{"formula": "aqueous cleavage of the Si-C bond of Si(OH)2F-CH2SiH3 (a cluster model of SiC or SiCO) by two HF molecules", "case": "reactants plus 3 explicit H2O, preformed etchant complex conc. 1 M, associative mechanism", "xc": "ωB97M-V/SMD//B3LYP-D4", "remark": "this method missed its lab check; B3LYP-D4 and ωB97M-V disagree, so the saddle may be misplaced", "Gibbs energy barrier at 25 °C (largest rise from the reactants or any minimum reached first) [kJ/mol]": 137.6, "log10 of the Eyring rate per bond in s⁻¹ (25 °C, 1 mol/L of preassociated etchant)": -11.3}
{"formula": "aqueous oxidation of the Si-Si bond of SiH(OSiH3)(SiH3)-SiH3 (a cluster model of silicon's native oxide) by H2O2 with F⁻", "case": "extra explicit H2O: 3, etchant: 1 M and preassociated, oxidation: multistep", "xc": "LC-ωPBE-D3(BJ)/SMD//B3LYP-D4", "remark": "this method missed its lab check", "Gibbs energy barrier at 25 °C (largest rise from the reactants or any minimum reached first) [kJ/mol]": 100.0, "log10 of the Eyring rate per bond in s⁻¹ (25 °C, 1 mol/L of preassociated etchant)": -4.7}
{"formula": "cleavage of the Al–O bond by H2O2 (O–O bond retained) in water for the AlCl2(H2O)-OAl(OH)2(H2O) cluster model of Al2O3", "case": "3 extra explicit H2O, [etchant] = 1 M, incoming ligand coordinates to the metal first", "xc": "LC-ωPBE-D3(BJ)/SMD//B3LYP-D4", "remark": "this method missed its lab check; the metal has fewer neighbors than in many solids, so may react far more easily than its film; the metal may hold too few waters; ωB97M-V's barriers on metals are below measured ones; forms with a further bridge, which can be much lower, were left out", "Gibbs energy barrier at 25 °C (largest rise from the reactants or any minimum reached first) [kJ/mol]": 57.2, "log10 of the Eyring rate per bond in s⁻¹ (25 °C, 1 mol/L of etchant)": 2.8}
{"formula": "reaction in which H3PO4 cleaves the Mo–N bond of MoO2(OH)-NHMoO2OH, a model fragment of an oxidised molybdenum nitride surface, in an aqueous medium", "case": "3 additional explicit water molecules, 1 M etchant, alternative to the lowest pathway found, incoming group binds to the metal first", "xc": "PBE0-D3(BJ)/SMD//B3LYP-D4", "remark": "this method missed its lab check; rough, as a constrained structure stands in for a saddle; the metal has fewer neighbors than in many solids, so may react far more easily than its film; the metal may hold too few waters; ωB97M-V's barriers on metals are below measured ones; forms with a further bridge, which can be much lower, were left out", "Gibbs energy barrier at 25 °C (largest rise from the reactants or any minimum reached first) [kJ/mol]": 15.6}
{"formula": "the aqueous cleavage of the Al-P bond of Al(OH)2(H2O)-PH2 (a cluster model of AlP) by H3PO4", "case": "3 further explicit waters, etchant at 1 mol/L, a path on which the metal first binds the new group", "xc": "r2SCAN-D4/SMD//B3LYP-D4", "remark": "this method missed its lab check; the metal has fewer neighbors than in many solids, so may react far more easily than its film; the metal may hold too few waters; ωB97M-V's barriers on metals are below measured ones", "Gibbs energy barrier at 25 °C (largest rise from the reactants or any minimum reached first) [kJ/mol]": 20.4, "log10 of the Eyring rate per bond in s⁻¹ (25 °C, 1 mol/L of etchant)": 9.2}
{"formula": "the aqueous oxidation of the Si-Si bond of SiH(NH2)2-SiH3 (a cluster model of silicon-rich nitride) by H2O2", "case": "3 further explicit waters, etchant at 1 mol/L, multistep oxidation", "xc": "DLPNO-CCSD(T)/CBS//B3LYP-D4 plus ωB97M-V/SMD solvation", "remark": "this method missed its lab check; rough, as its top isn't a saddle", "Gibbs energy barrier at 25 °C (largest rise from the reactants or any minimum reached first) [kJ/mol]": 67.3, "log10 of the Eyring rate per bond in s⁻¹ (25 °C, 1 mol/L of etchant)": 1.0}
{"formula": "the aqueous cleavage of the Si-O bond of Si(OH)3-OAl(OH)3⁻ (a cluster model of a silicate of Al) by acid hydrolysis with H3O⁺", "case": "3 further explicit waters, etchant at 1 mol/L, an alternative to the lowest path found, associative path", "xc": "LC-ωPBE-D3(BJ)/SMD//B3LYP-D4", "remark": "this method missed its lab check; the metal has fewer neighbors than in many solids, so may react far more easily than its film; the metal may hold too few waters; forms with a further bridge, which can be much lower, were left out", "Gibbs energy barrier at 25 °C (largest rise from the reactants or any minimum reached first) [kJ/mol]": 81.9}
{"formula": "splitting of the Si–Br bond in Si(SiH3)3–Br (a cluster mimicking Si after halogen-based etching) by molecular water under aqueous conditions", "case": "microsolvated by 4 additional waters, in pure water, associative channel", "xc": "ωB97M-V/SMD//B3LYP-D4", "remark": "this method missed its lab check; rough, as its top isn't a saddle", "Gibbs energy barrier at 25 °C (largest rise from the reactants or any minimum reached first) [kJ/mol]": 32.3, "log10 of the Eyring rate per bond in s⁻¹ (25 °C, in pure water)": 7.1}
{"formula": "Si–Cl bond cleavage by F⁻ in Si(SiH3)3–Cl (a cluster model of halogen-etched silicon) in aqueous solution", "case": "extra explicit waters: 2, etchant: 1 M, mechanism: associative", "xc": "LC-ωPBE-D3(BJ)/SMD//B3LYP-D4", "remark": "this method missed its lab check; rough, as its top isn't a saddle", "Gibbs energy barrier at 25 °C (largest rise from the reactants or any minimum reached first) [kJ/mol]": 30.4, "log10 of the Eyring rate per bond in s⁻¹ (25 °C, 1 mol/L of etchant)": 7.5}
{"formula": "the aqueous cleavage of the Ge-O bond of Ge(OH)3-OH by OH⁻", "case": "3 further explicit waters, etchant at 1 mol/L, associative path", "xc": "LC-ωPBE-D3(BJ)/SMD//B3LYP-D4", "remark": "this method missed its lab check", "Gibbs energy barrier at 25 °C (largest rise from the reactants or any minimum reached first) [kJ/mol]": 40.3, "log10 of the Eyring rate per bond in s⁻¹ (25 °C, 1 mol/L of etchant)": 5.7}
{"formula": "water-induced Si–C bond rupture in a low-κ organosilicate modeled as a SiF3-CH3 cluster in aqueous solution", "case": "microsolvated by 6 additional waters, in pure water, associative channel", "xc": "ωB97M-V/SMD//B3LYP-D4", "remark": "this method missed its lab check", "Gibbs energy barrier at 25 °C (largest rise from the reactants or any minimum reached first) [kJ/mol]": 145.3, "log10 of the Eyring rate per bond in s⁻¹ (25 °C, in pure water)": -12.7}
{"formula": "scission of the In-O bond of In(OH)2(H2O)-OZn(OH)(H2O)2 by HF in aqueous medium, with In(OH)2(H2O)-OZn(OH)(H2O)2 a cluster model of an oxide of In, Ga, Zn or Sn such as IGZO or ITO", "case": "3 additional explicit water molecules, 1 M etchant, alternative to the lowest pathway found, incoming group binds to the metal first", "xc": "ωB97M-V/C-PCM//B3LYP-D4", "remark": "this method missed its lab check; the metal has fewer neighbors than in many solids, so may react far more easily than its film; the metal may hold too few waters; ωB97M-V's barriers on metals are below measured ones; forms with a further bridge, which can be much lower, were left out", "Gibbs energy barrier at 25 °C (largest rise from the reactants or any minimum reached first) [kJ/mol]": 45.6}
{"formula": "the aqueous cleavage of the Si-C bond of SiF3-CH2CH2SiH3 (a cluster model of SiC or SiCO) by OH⁻", "case": "3 further explicit waters, etchant at 1 mol/L, an alternative to the lowest path found, associative path", "xc": "PBE0-D3(BJ)/SMD//B3LYP-D4", "remark": "this method missed its lab check; rough, as a constrained structure stands in for a saddle", "Gibbs energy barrier at 25 °C (largest rise from the reactants or any minimum reached first) [kJ/mol]": 142.2}
{"formula": "Si–H bond-breaking reaction of the model silicon cluster Si(SiH3)3-H with OH⁻ in water", "case": "microsolvated by 6 extra waters, 1 mol/L etchant, associative route, not the most favorable path found", "xc": "LC-ωPBE-D3(BJ)/SMD//B3LYP-D4", "remark": "this method missed its lab check", "Gibbs energy barrier at 25 °C (largest rise from the reactants or any minimum reached first) [kJ/mol]": 87.8}
{"formula": "breaking of the Si-N bond of the SiN_x model cluster Si(OH)3-NHSi(NH2)3 by the HF/H3O⁺ pair in water", "case": "microsolvated by 3 additional H2O, c(preassociated etchant) = 1 mol/L, competing associative path, not the lowest path found", "xc": "r2SCAN-D4/SMD//B3LYP-D4", "remark": "this method missed its lab check; ωB97M-V's Si-N barriers are far below those from measured etch rates", "Gibbs energy barrier at 25 °C (largest rise from the reactants or any minimum reached first) [kJ/mol]": 52.8}
{"formula": "aqueous oxidation of the Si-Ge bond of Si(OH)2-Ge on an edge of a ten-atom cage cut from silicon and capped with H, as on a (100) face, with Si elsewhere (a cluster model of SiGe) by HO2⁻", "case": "3 additional explicit water molecules, 1 M etchant, stepwise oxidation", "xc": "ωB97M-V/SMD//B3LYP-D4", "remark": "this method missed its lab check; ωB97M-V's barriers for Ge and SiGe are far above those from measured etch rates", "Gibbs energy barrier at 25 °C (largest rise from the reactants or any minimum reached first) [kJ/mol]": 40.3, "log10 of the Eyring rate per bond in s⁻¹ (25 °C, 1 mol/L of etchant)": 5.7, "log10 of the second-order Eyring rate constant per bond in L mol⁻¹ s⁻¹ (25 °C, dilute limit)": 9.5}
{"formula": "aqueous Si–Si oxidation with ClO⁻ as the oxidant at the SiF2-Si edge unit of a Si(100) cluster model (ten-atom Si cage, dangling bonds saturated with hydrogen)", "case": "+3 explicit H2O, 1 M etchant, 1-step oxidation", "xc": "r2SCAN-D4/SMD//B3LYP-D4", "remark": "this method missed its lab check; rough, as its top isn't a saddle; only the oxidant's O transfer was searched, and its Cl transfer may be much faster", "Gibbs energy barrier at 25 °C (largest rise from the reactants or any minimum reached first) [kJ/mol]": 34.8, "log10 of the Eyring rate per bond in s⁻¹ (25 °C, 1 mol/L of etchant)": 6.7}
{"formula": "germanium-silicon bond oxidation by an aqueous etchant of H2O2 plus HF in the Ge(SiH3)3-SiH3 cluster used to model SiGe", "case": "extra explicit H2O: 3, etchant: 1 M and preassociated, oxidation: multistep", "xc": "r2SCAN-D4/SMD//B3LYP-D4", "remark": "this method missed its lab check; ωB97M-V's barriers for Ge and SiGe are far above those from measured etch rates", "Gibbs energy barrier at 25 °C (largest rise from the reactants or any minimum reached first) [kJ/mol]": 92.9, "log10 of the Eyring rate per bond in s⁻¹ (25 °C, 1 mol/L of preassociated etchant)": -3.5}
{"formula": "aqueous cleavage of the Ge-Si bond of Ge(OH)-Si at a corner of a ten-atom cage cut from silicon and capped with H, as on a (111) face, with Si elsewhere (a cluster model of SiGe) by HF", "case": "1 M etchant, 3 more waters treated explicitly, direct channel with no intermediate adduct, distinct from the lowest-lying path found", "xc": "ωB97M-V/C-PCM//B3LYP-D4", "remark": "this method missed its lab check; rough, as a constrained structure stands in for a saddle; ωB97M-V's barriers for Ge and SiGe are far above those from measured etch rates", "Gibbs energy barrier at 25 °C (largest rise from the reactants or any minimum reached first) [kJ/mol]": 161.2}
{"formula": "the aqueous cleavage of the Si-C bond of Si(OSiH3)2(OH)-CH3 (a cluster model of a low-k organosilicate) by OH⁻ with N(CH3)4⁺", "case": "3 further explicit waters, etchant at 1 mol/L, its parts already together, associative path", "xc": "PBE0-D3(BJ)/SMD//B3LYP-D4", "remark": "this method missed its lab check; B3LYP-D4 and ωB97M-V disagree, so the saddle may be misplaced", "Gibbs energy barrier at 25 °C (largest rise from the reactants or any minimum reached first) [kJ/mol]": 146.7, "log10 of the Eyring rate per bond in s⁻¹ (25 °C, 1 mol/L of preassociated etchant)": -12.9}
{"formula": "aqueous Hf-O scission with HF as the etching species (Hf(OH)3-OHf(OH)3 cluster for HfO2)", "case": "4 extra explicit H2O, [etchant] = 1 M, incoming ligand coordinates to the metal first", "xc": "LC-ωPBE-D3(BJ)/SMD//B3LYP-D4", "remark": "this method missed its lab check; the metal has fewer neighbors than in many solids, so may react far more easily than its film; the metal may hold too few waters; ωB97M-V's barriers on metals are below measured ones; forms with a further bridge, which can be much lower, were left out", "Gibbs energy barrier at 25 °C (largest rise from the reactants or any minimum reached first) [kJ/mol]": 54.6, "log10 of the Eyring rate per bond in s⁻¹ (25 °C, 1 mol/L of etchant)": 3.2}
{"formula": "wet-etch step in which aqueous HF2⁻ breaks the Si-Ge bond of the SiGe cluster model Si(GeH3)(OH)2-GeH3", "case": "extra explicit waters: 6, etchant: 1 M, mechanism: associative", "xc": "ωB97M-V/C-PCM//B3LYP-D4", "remark": "this method missed its lab check; ωB97M-V's barriers for Ge and SiGe are far above those from measured etch rates", "Gibbs energy barrier at 25 °C (largest rise from the reactants or any minimum reached first) [kJ/mol]": 45.2, "log10 of the Eyring rate per bond in s⁻¹ (25 °C, 1 mol/L of etchant)": 4.9}
{"formula": "the aqueous cleavage of the Si-Ge bond of SiH2(GeH3)-GeH3 (a cluster model of SiGe) by HF2⁻", "case": "4 further explicit waters, etchant at 1 mol/L, associative path", "xc": "ωB97M-V/C-PCM//B3LYP-D4", "remark": "this method missed its lab check; ωB97M-V's barriers for Ge and SiGe are far above those from measured etch rates", "Gibbs energy barrier at 25 °C (largest rise from the reactants or any minimum reached first) [kJ/mol]": 83.2, "log10 of the Eyring rate per bond in s⁻¹ (25 °C, 1 mol/L of etchant)": -1.8}
{"formula": "the aqueous cleavage of the Ge-O bond of Ge(OH)-OGeOH (a cluster model of GeO) by HF with H3O⁺", "case": "3 further explicit waters, etchant at 1 mol/L, its parts already together, associative path", "xc": "ωB97M-V/SMD//B3LYP-D4", "remark": "this method missed its lab check", "Gibbs energy barrier at 25 °C (largest rise from the reactants or any minimum reached first) [kJ/mol]": 22.0, "log10 of the Eyring rate per bond in s⁻¹ (25 °C, 1 mol/L of preassociated etchant)": 8.9}
{"formula": "In–P bond oxidation in In(OH)2(H2O)-PH2 (InP cluster model) by aqueous H2O2", "case": "no further explicit waters, etchant at 1 mol/L, an alternative to the lowest path found, multistep oxidation", "xc": "DLPNO-CCSD(T)/CBS//B3LYP-D4 plus ωB97M-V/SMD solvation", "remark": "this method missed its lab check; the vibrations don't confirm a saddle; the metal has fewer neighbors than in many solids, so may react far more easily than its film; the metal may hold too few waters; ωB97M-V's barriers on metals are below measured ones", "Gibbs energy barrier at 25 °C (largest rise from the reactants or any minimum reached first) [kJ/mol]": 105.9}
{"formula": "In–As bond oxidation in In(OH)2(H2O)-AsH2 (InAs cluster model) by aqueous H2O2", "case": "1 M etchant solution, multistep oxidation mechanism, no additional H₂O modeled explicitly", "xc": "PBE0-D3(BJ)/SMD//B3LYP-D4", "remark": "this method missed its lab check; B3LYP-D4 and ωB97M-V disagree, so the saddle may be misplaced; the metal has fewer neighbors than in many solids, so may react far more easily than its film; the metal may hold too few waters; ωB97M-V's barriers on metals are below measured ones", "Gibbs energy barrier at 25 °C (largest rise from the reactants or any minimum reached first) [kJ/mol]": 100.5, "log10 of the Eyring rate per bond in s⁻¹ (25 °C, 1 mol/L of etchant)": -4.8}
{"formula": "Si–Si hydrolysis of SiH2F-SiH3 (silicon cluster model, aqueous, NH3-assisted)", "case": "microsolvated by 3 extra waters, 1 mol/L etchant, associative route, not the most favorable path found", "xc": "DLPNO-CCSD(T)/CBS//B3LYP-D4 plus ωB97M-V/SMD solvation", "remark": "this method missed its lab check", "Gibbs energy barrier at 25 °C (largest rise from the reactants or any minimum reached first) [kJ/mol]": 54.7}
{"formula": "the aqueous cleavage of the Si-O bond of SiF3-OSi(NH2)3 (a cluster model of silicon oxynitride) by H3PO4", "case": "3 further explicit waters, etchant at 1 mol/L, associative path", "xc": "ωB97M-V/SMD//B3LYP-D4", "remark": "this method missed its lab check", "Gibbs energy barrier at 25 °C (largest rise from the reactants or any minimum reached first) [kJ/mol]": 25.7, "log10 of the Eyring rate per bond in s⁻¹ (25 °C, 1 mol/L of etchant)": 8.3}
{"formula": "silicon nitride wet-etch step in which aqueous H3O⁺ breaks the Si-N bond of the model cluster Si(OH)3-NHSiH3 by acid hydrolysis", "case": "extra explicit waters: 6, etchant: 1 M, mechanism: associative", "xc": "r2SCAN-D4/SMD//B3LYP-D4", "remark": "this method missed its lab check; ωB97M-V's Si-N barriers are far below those from measured etch rates", "Gibbs energy barrier at 25 °C (largest rise from the reactants or any minimum reached first) [kJ/mol]": 35.2, "log10 of the Eyring rate per bond in s⁻¹ (25 °C, 1 mol/L of etchant)": 6.6}
{"formula": "wet-etch step in which aqueous OH⁻ breaks the Si-N bond of the SiCN cluster model SiF3-N(CH3)2", "case": "extra explicit waters: 3, etchant: 1 M, mechanism: associative", "xc": "ωB97M-V/SMD//B3LYP-D4", "remark": "this method missed its lab check; ωB97M-V's Si-N barriers are far below those from measured etch rates", "Gibbs energy barrier at 25 °C (largest rise from the reactants or any minimum reached first) [kJ/mol]": 42.6, "log10 of the Eyring rate per bond in s⁻¹ (25 °C, 1 mol/L of etchant)": 5.3, "log10 of the second-order Eyring rate constant per bond in L mol⁻¹ s⁻¹ (25 °C, dilute limit)": 5.3}
{"formula": "Ge-H cleavage in GeH(GeH3)F-H by F⁻ (Ge cluster model, aqueous)", "case": "1 M etchant, 3 more waters treated explicitly, direct channel with no intermediate adduct, distinct from the lowest-lying path found", "xc": "ωB97M-V/SMD//B3LYP-D4", "remark": "this method missed its lab check; ωB97M-V's barriers for Ge and SiGe are far above those from measured etch rates", "Gibbs energy barrier at 25 °C (largest rise from the reactants or any minimum reached first) [kJ/mol]": 166.9}
{"formula": "Si–Si bond rupture in aqueous medium with OH⁻ as the etching species (silicon represented by the cluster SiF3–SiH2OH)", "case": "extra explicit waters: 3, etchant: 1 M, mechanism: associative", "xc": "ωB97M-V/C-PCM//B3LYP-D4", "remark": "this method missed its lab check", "Gibbs energy barrier at 25 °C (largest rise from the reactants or any minimum reached first) [kJ/mol]": 90.8, "log10 of the Eyring rate per bond in s⁻¹ (25 °C, 1 mol/L of etchant)": -3.1}